Simulation summary

Compound, Method, Result
monoclinic LaNbO4 (110) covered by orthorhombic Pd3S (001), r2SCAN+rVV10, shortest interfacial contact distance 2.16 angstrom; dipole potential step across the interface 1.65 eV
Pm-3m FeCo(110) on Fm-3m Li2Te(111), r2SCAN+rVV10, shortest interfacial contact distance 2.38 angstrom; dipole potential step across the interface 2.37 eV
orthorhombic SrCO3 (001) covered by hexagonal Ti2InN (0001), r2SCAN+rVV10, shortest interfacial contact distance 2.18 angstrom; dipole potential step across the interface 4.34 eV
tetragonal ZnSnP2 (100) covered by tetragonal Sr2Nb5O9 (001), r2SCAN+rVV10, shortest interfacial contact distance 2.96 angstrom; dipole potential step across the interface -2.39 eV
orthorhombic InPO4 (112) covered by cubic FeCo (110), r2SCAN+rVV10, shortest interfacial contact distance 1.94 angstrom; dipole potential step across the interface -0.86 eV
spinel ZnCr2O4 (100) covered by tetragonal Mo2N (001), r2SCAN+rVV10, shortest interfacial contact distance 1.98 angstrom; dipole potential step across the interface -1.96 eV
orthorhombic La3TaO7 (001) covered by rutile-type RuO2 (100), r2SCAN+rVV10, shortest interfacial contact distance 1.91 angstrom; dipole potential step across the interface 0.28 eV
cubic In2O3 (100) covered by face-centered cubic Rh (100), r2SCAN+rVV10, shortest interfacial contact distance 1.91 angstrom
orthorhombic InSbS3 (001) covered by cubic LuPd (110), r2SCAN+rVV10, shortest interfacial contact distance 2.48 angstrom; dipole potential step across the interface -1.00 eV
monoclinic Bi2Se3O10 (110) covered by orthorhombic YSi (010), r2SCAN+rVV10, shortest interfacial contact distance 2.03 angstrom; dipole potential step across the interface -1.75 eV
tetragonal BaWO4 (101) covered by hexagonal Nb2AlC (0001), r2SCAN+rVV10, shortest interfacial contact distance 2.05 angstrom; dipole potential step across the interface 3.32 eV
hexagonal Si3N4 (0001) covered by β-DyH2 (111), r2SCAN+rVV10, shortest interfacial contact distance 1.54 angstrom; dipole potential step across the interface -2.41 eV
orthorhombic CuSbS2 (001) covered by tetragonal Y2BiO2 (103), r2SCAN+rVV10, shortest interfacial contact distance 2.08 angstrom; dipole potential step across the interface -0.54 eV
rhombohedral MoS2 (0001) covered by tetragonal WSi2 (101), r2SCAN+rVV10, shortest interfacial contact distance 2.74 angstrom; dipole potential step across the interface 0.00 eV
P-6m2 LiPd(0001) on R-3m Bi2Se3(0001), r2SCAN+rVV10, shortest interfacial contact distance 2.35 angstrom; dipole potential step across the interface -0.66 eV
HfO2 (010) [Pbca] covered by hexagonal YCu5 (10-10), r2SCAN+rVV10, shortest interfacial contact distance 2.06 angstrom; dipole potential step across the interface -0.43 eV
monoclinic B4C (010) covered by hexagonal Ti2AlC (0001), r2SCAN+rVV10, shortest interfacial contact distance 2.01 angstrom
orthorhombic Sc2Se3 (001) covered by tetragonal Hf3Si2 (100), r2SCAN+rVV10, shortest interfacial contact distance 2.57 angstrom; dipole potential step across the interface -1.07 eV
Pm-3n Mo3Ga(110) on P3121 Te(10-10), r2SCAN+rVV10, shortest interfacial contact distance 2.73 angstrom; dipole potential step across the interface -0.83 eV
cubic K2SiF6 (111) covered by hexagonal AuSn (0001), r2SCAN+rVV10, shortest interfacial contact distance 3.08 angstrom; dipole potential step across the interface 0.80 eV
monoclinic AlWO4 (20-1) covered by inverse perovskite Ti3AlN (110), r2SCAN+rVV10, shortest interfacial contact distance 2.11 angstrom; dipole potential step across the interface -2.12 eV
cubic ScNiSb (110) covered by rhombohedral LiPb (01-12), r2SCAN+rVV10, shortest interfacial contact distance 2.70 angstrom; dipole potential step across the interface -0.11 eV
tetragonal Si3Ge (110) [diamond structure (100)] covered by tetragonal Sr2ZnN2 (001), r2SCAN+rVV10, shortest interfacial contact distance 1.73 angstrom; dipole potential step across the interface -3.72 eV
P63/mmc V2AlC(10-10) on F-43m ScPdSb(110), r2SCAN+rVV10, shortest interfacial contact distance 2.40 angstrom; dipole potential step across the interface 0.31 eV
cubic PrN (100) covered by monoclinic MoTe2 (001), r2SCAN+rVV10, shortest interfacial contact distance 3.31 angstrom; dipole potential step across the interface 1.48 eV
cubic BAs (110) covered by orthorhombic Ni2Si (100), r2SCAN+rVV10, shortest interfacial contact distance 1.88 angstrom; dipole potential step across the interface -0.54 eV
α-Li2O (111) covered by face-centered cubic Rh (111), r2SCAN+rVV10, shortest interfacial contact distance 2.53 angstrom; dipole potential step across the interface 2.13 eV
Im-3m Mo(100) on P21 HfZrO4(001) [ferroelectric hafnia (100)], r2SCAN+rVV10, shortest interfacial contact distance 1.99 angstrom; dipole potential step across the interface -0.65 eV
tetragonal Ca4As2O (001) covered by cubic ScPt3 (100), r2SCAN+rVV10, shortest interfacial contact distance 2.53 angstrom; dipole potential step across the interface 2.62 eV
tetragonal CaO2 (001) covered by monoclinic Ni3Sn4 (100), r2SCAN+rVV10, shortest interfacial contact distance 1.82 angstrom; dipole potential step across the interface -0.10 eV
rhombohedral ZnPdF6 (01-12) covered by cubic TiRu (110), r2SCAN+rVV10, shortest interfacial contact distance 1.96 angstrom; dipole potential step across the interface -3.21 eV
cubic PbTiO3 (100) covered by L12 VRh3 (100), r2SCAN+rVV10, shortest interfacial contact distance 1.92 angstrom; dipole potential step across the interface 1.00 eV